Crystal	Space group	Functional	Theoretical minimum direct energy gap [eV]
Al$_{3}$BN$_{6}$Sc$_{2}$	P3m1	PBE0	4.408